First-principles data

| compound | system | method | ²⁵Mg nuclear quadrupole coupling constant [MHz] | Voronoi atomic spin population ρ [electrons] |
|---|---|---|---|---|
| B1 MgO | Ti–B complex (Ti(Mg)–B(Mg)), charge +2, spin 1/2, about C1 symmetry, nucleus: Mg with 6 O at 2.07 to 2.24 Å, 2.94 Å from the atom with the most spin | PBEsol on HSE06 geometries | 5.36 | 0.004 |